Simulation summary

rev-vdW-DF2//r2SCAN+rVV10 predicts that the etch step *MoOCl2 + *Cl → MoOCl3(g) (the Mo is an adatom, and takes Cl from the terrace) on Mo(110) bearing 3.6 terrace Cl per nm² (1.12 nm² surface cell) (remark: not checked against measurements; the open-shell product is less sure) has a net reaction energy after product desorption of 5.64 eV.